crystal & space group & case & method & remark & result & lab value \\
\hline
Si2N2O & - & Zn migration by the interstitial mechanism, orthorhombic, charge +2 & RPA+ on r²SCAN's orbitals & this method missed its lab check & migration barrier along [0 0 1] 0.78 eV & - \\
Pt & Fm-3m & Ni migration by the vacancy mechanism, fcc, on Pt's site, paired with a vacancy of Pt & DFT (r2SCAN) & - & energy barrier for three-dimensional migration 1.09 eV; highest saddle-point energy for solute jumps 0.89 eV; diffusion activation energy Q 1.67 eV; monovacancy formation energy 0.58 eV; E$_{bind}$ of the vacancy-impurity complex (attractive if > 0) 0.00 eV & Pt (Fm-3m): activation energy of diffusion = 43.1 kcal/mol (for Ni, 15 at.% Ni) \\
SrIrO$_{4}$ (strontium iridium oxide) & C2/c, monoclinic & $\mathrm{V_{Sr}}$ migration, ion charge: 2, path: the easiest & r²SCAN on a learned potential's paths & - & migration barrier 0.71 eV & - \\
monoclinic HfO$_{2}$ & - & diffusion of interstitial manganese, charge state +2, unpaired electrons: 3 & DFT (r2SCAN) & If the spin changes on the way, to 5 unpaired electrons, the barrier in r2SCAN could be as low as 2.97 eV; If the spin changes on the way, to 5 unpaired electrons, the barrier in HSE06 could be as low as 2.69 eV & migration barrier along [1 0 1] 3.37 eV; 3D migration energy E$_{m}$ (upper bound) 3.64 eV & - \\